DFT results

Formula	Case	Theory	Remark	Result
AlN(0001), with NH2 on three in four of the top Al atoms and NH3 on the rest, carrying the product of N-H* + MoO2(acac)2 → N-MoO(OH)(acac)2*	reaction MoO(OH)(acac)2* + H2 → MoHO(OH)(acac)* + Hacac, 1.00 nm² cell	r²SCAN+rVV10	not checked against measurements; the polar slab has an unscreened field; the precursor's own reaction is doubtful	reaction energy from the separated reactants to the adsorbed products -0.04 eV; ΔE_rxn (separated reactants → separated products) 0.89 eV; energy of desorption of the volatile product 0.93 eV
amorphous MoO3 with an OH density of 4.1 nm⁻², as a model of native Mo oxide	reaction Ru(tmm)(CO)3 → Ru(tmm)(CO)2* + CO (Ru(tmm)(CO)3 = tricarbonyl(trimethylenemethane)ruthenium) at a full inhibitor layer of butylphosphonic acid (bound by BuPO3H2 + OH* → PC4H10O3* + H2O; 3.4 per nm²), less one molecule per cell,, simulation cell cross-section 1.46 nm²	rev-vdW-DF2//r²SCAN+rVV10	not checked against measurements; one patch of a glass that a learned potential made; the reference layer relaxed to a lower form	reaction energy from the separated reactants to the adsorbed products 1.53 eV
TiN(111), with a full layer of O in the places of the next N, and H on one O in three	reaction Mo(C6H6)2 → Mo(C6H6)* + C6H6, 0.93 nm² cell	r²SCAN+rVV10	not checked against measurements; a structure isn't fully relaxed	reaction energy from the separated reactants to the adsorbed products -0.33 eV; ΔE_rxn (separated reactants → separated products) 0.16 eV; energy of desorption of the volatile product 0.49 eV
bare TaN(100) (cubic, distorted)	reaction MoO2Cl2 → MoO2Cl* + Cl* at a full inhibitor layer of (dimethylamino)trimethylsilane (bound by SiMe3(NMe2) → SiC5H14N* + ½ H2; 1.9 per nm²), simulation cell cross-section 1.54 nm²	rev-vdW-DF2//r²SCAN+rVV10	not checked against measurements; its electronic state is in doubt; the ideal slab's distortion is peculiar to this cell	reaction energy from the separated reactants to the adsorbed products -5.12 eV